compound & symmetry & theory & result \\
\hline
La4GeTe3 & Cmmm & r2SCAN+rVV10 & principal EFG component Vzz at the Ge site -0.76 ×10²¹ V/m²; electric field gradient asymmetry η at the germanium nucleus 0.77; abs(CQ) for Ge 3.61 MHz; highest-frequency Ge NQR line 0.572 MHz \\
Pt15Pd4Ru & P4/mmm & r2SCAN & formation energy per atom -0.02 eV atom⁻¹ \\
CrAlMgS4 & Imma & r2SCAN & maximum sphere-projected spin moment 2.77 μ_B; E(best non-AM order) − E(best AM order) -18 meV per magnetic atom \\
Np4AgO12 & P-1 & r2SCAN & VB effective density of states at room temperature 7.4e+20 cm⁻³; energy offset ΔE to the next same-spin valence band 0.18 eV; energy separation between the spin-up and spin-down valence-band maxima 0.46 eV \\
Mo2P3O11 & C2 & r2SCAN+U & B/G ratio 2.05; longitudinal speed of sound 6.10 km s⁻¹; shear-wave speed cs 3.32 km s⁻¹; Debye velocity 3.70 km s⁻¹; Debye temperature 462 K; κ_min 1.2 W/m·K \\
Pt3PdCa2Sb4 & P-4m2 & r2SCAN & ε1 at 633 nm -5.1; optical dielectric constant (imaginary part, 633 nm) 9.2 \\
CrH2P3O10 & P21/c & r2SCAN+U & rigidity modulus 31.0 GPa; Young's modulus of elasticity 72.9 GPa; Poisson ratio (ν) 0.18; ρ 2.78 g/cm³; bulk modulus (K) 34.6 GPa; Ranganathan–Ostoja-Starzewski anisotropy index 0.91 \\
Sr4Cu2WMoO12 & P4/m & HSE06 & calculated band gap including spin-orbit coupling 3.12 eV \\